Computed values

* RuF5 adsorbed on Ru(0001) precovered with 9.8 O per nm², 1.02 nm² cell: RPBE//rev-vdW-DF2 (remark: the same calculation in rev-vdW-DF2 missed its lab check on clean surfaces; it binds differently on the clean surface) change in adsorption energy from the clean surface (positive if weaker) 1.99 eV
* HI on C6H6-precovered Mo(110) (1.7 C6H6/nm²), simulation cell of 1.75 nm² in the surface plane: optB88-vdW//rev-vdW-DF2 (remark: the same calculation in rev-vdW-DF2 missed its lab check on clean surfaces; an adsorbed state may be short-lived; the clean surface's cell may differ in width) change in adsorption energy from the clean surface (positive if weaker) -0.01 eV